Calculated properties

The reaction Si-F + H2O → Si-OH + HF of one molecule with one Si-F bond in fluorosilicate glass (SiOF) with 7% F (modelled as Si36F8O68) (at one 1.58 Å bond picked as typical, with the attacked Si bonded to F at 1.58, O at 1.60, O at 1.62 and O at 1.62 Å, and the leaving F to 1 Si) was studied in transition-state theory on r²SCAN+rVV10 (remark: not checked against measurements; the glass is a bond-switching model; no tunnelling or back reaction), where its log10 of the pre-exponential factor in s⁻¹ at 900 °C, including the zero-point contribution equals 11.4.
Within transition-state theory on r²SCAN+rVV10, the reaction Si-Si + HCl → Si-Cl + H-Si of one molecule with one Si-Si bond in hydrogenated amorphous silicon carbide (a-SiC:H, 42 at.% H, Si40C44H60 cell) (at one 2.49 Å bond picked for a low product, with the attacked Si bonded to 1 H, 2 C and 1 Si, and the leaving Si to 3 C and 1 Si at angles of 98°, 107° and 135° to the bond) (remark: not checked against measurements; the glass is a bond-switching model; the highest of 3 saddles; no tunnelling or back reaction) is found to have a log10 of the pre-exponential factor in s⁻¹ at 900 °C, including the zero-point contribution of 13.2.